First-principles data

1. thermal atomic layer deposition of ruthenium on Ru(101̄5) from (ethylbenzene)(1,3-cyclohexadiene)ruthenium and then NH₃, doses: 10 Pa for 2 s then 100 Pa for 10 s, with 5 s purges, PhEt: ethylbenzene, chd: 1,3-cyclohexadiene: a mean-field microkinetic model on optB88-vdW//rev-vdW-DF2 (worse than guessing on published processes) (remark: this model missed its lab check; every site acts as a step edge in the model; the precursor already loosens a ligand as it lands; the model has no sink for the precursor's carbon, so any that stays limits growth; no growth of Ru, with solid C favoured; that may be false, as this functional puts deposition too far uphill) net growth per cycle (GPC) of Ru at 100 °C 0.13 atoms/nm²